Compound  Space group  System  Theory  Remark  Result
RuScSr2O6  R-3  point defect N_{O}, 1 out of 18  r²SCAN  not the ground state  a-axis length 5.659 Å; cell length c 13.85 Å; average bond length at the dopant site (2 nearest neighbors) 1.993 Å; ΔV_atom/V_atom 0.472 %
Sb2Si3S9  P63/m  -  GGA-PBEsol  -  directionally averaged hole effective mass (harmonic mean) 3.099 m_0
Fe2NpSi2(100) surface  I4/mmm  3.9 Å slab  PBEsol+SOC  doubtful  E_surf 2.13 J/m²
CdZnCu2Pt4Sc8  P2/m  -  r2SCAN+SOC  -  E_form -0.85 eV/atom